HISS gives V_O defect in the interface region of a-Al2O3 on a-InGaZnO4 (mixed In/Zn coordination (2 In, 2 Zn), 5.1 Å inside a-InGaZnO4 from interface 2) (remark: one site in one model; a metastable level in HSE06; the glass itself may hold the carrier; not converged with the cell's size; the same calculation in HSE06 missed its lab check) an Et − Ev (+1/0), a-InGaZnO4 of 2.59 eV.
HISS predicts that O vacancy with 2 added F atoms near the amorphous SiO2/amorphous InGaZnO4 interface (5.6 Å from interface 1 on the amorphous SiO2 side) (remark: one site in one model; the same calculation in HSE06 missed its lab check) has an Et − Ev (+1/0), a-InGaZnO4 of 2.00 eV.